Computed values

Formula	Space group	Case	Functional	Remark	Average volume per atom [Å³ per atom]
Ga5Al2N7	Imm2, no. 44	Imm2 configuration, 48% heteroatomic pairs	r²SCAN	-	11.1
ZrNbMo2Cr4C4	I4mm, no. 107	P = 2.5 GPa	PET-OMAD-S (machine-learned potential)	-	11.2
Mn3Se4	Fd-3m, no. 227	-	optPBE-vdW	not the ground state	22.7
Sr5CaO6	C2/m, no. 12	(010)-plane biaxial strain: -1%	rigid-ion Morse (force field)	-	16.2
CoPSe	P2_13, no. 198	-	HSE06	-	14.3
BClBrI	P2_1/m, no. 11	(010)-plane biaxial strain: +0.5%	rev-vdW-DF2	-	32.1
Cs2PtF5	P4/mmm, no. 123	-	PET-MAD-S 1.6 (machine-learned potential)	-	22.2
V5Re6Si	Cmmm, no. 65	-	PBEsol	-	13.5